With PBEsol, we obtain for the band of the N-C stretch of CH2 bonded to C and N (mixed with the N-C stretch of CH3 bonded to N; 2 modes per cell) at the reacting site after the step N-H* + Hf(NEtMe)4 → N-Hf(NEtMe)3* + HNEtMe on α-cristobalite SiO2(101) with 4.9 NH2 per nm² (1.6 nm² cell) (remark: one of several forms of this termination; the product may have lower forms) a mean length of the stretching bonds of 1.451 Å.